DFT results

At the PBEsol level, Na$_{5}$LiO$_{6}$ (R32) shows a directionally averaged hole effective mass (harmonic mean) of 2.905 mₑ and a largest normal-mode wavenumber at the simulation cell's Brillouin-zone center of 768.2 1/cm.